Computed values

1. ordered Al0.5Ga0.5SbO4 (#3), +1% biaxial strain in the (001) plane, other dimensions held: r2SCAN computed min. direct gap 2.481 eV
2. AlAsO4 (aluminum orthoarsenate) (#65): PET-MAD-S 1.6+D3(BJ) (machine-learned potential) incompressibility 234 GPa [observed: AlAsO4 (trigonal, P3121): bulk modulus = 36 GPa]
3. ordered AlAs0.4Sb0.6 (#119): r2SCAN lattice constant a 4.231 Å, c 29.88 Å, crystal density 4.035 g/cm3, nearest-neighbor distance averaged over all atoms 2.565 Å, distance from arsenic to the closest atom in its first coordination shell 2.513 Å, maximum first-shell As–neighbour separation r_max 2.513 Å
4. AlPt2Lu2 (#12): r2SCAN lattice constant a 7.011 Å, lattice parameter b 8.334 Å, c 4.247 Å, crystal density 12.90 g/cm3, nearest-neighbor distance averaged over all atoms 2.699 Å, avg. distance from Al to its 4 NNs 2.569 Å